Al2CuFePt2Ti2 [P-4m2], neutral Ti-on-Al antisite defect (TiAl), 32-atom cell by DFT-PBEsol -> density of states within about 0.4 eV of the Fermi level 0.592 states/eV per atom, spin polarisation near the Fermi level 14.41 %, net spin moment of the cell 5.396 μB, largest spin moment on one atom 1.565 μB